Calculated properties

| formula | space group | case | theory | result | experimental value |
|---|---|---|---|---|---|
| stannic sulfide | I-42d | - | HSE06 | calculated lowest direct band-gap energy E_dir 2.638 eV | SnS2 (CdI2 type, P-3m1): smallest direct gap = 2.88 eV (single crystal, forbidden direct transitions, optical absorption) |
| RuO2 | P42/mnm | +1% uniaxial strain along [001] | r2SCAN | density of states within about 0.2 eV of the Fermi energy 0.468 states/eV per atom; ΔE vs. the undeformed cell 1.378 meV per atom; uniaxial stress σ (positive in tension) 4.385 GPa | - |
| CoHfNiSi2 | Cmme | - | r2SCAN | density of states within about 0.4 eV of the Fermi energy 0.531 states/eV per atom | - |
| Cr3SiO8 | Pmmm | - | PBE | enthalpy of formation -2.04 eV per atom | - |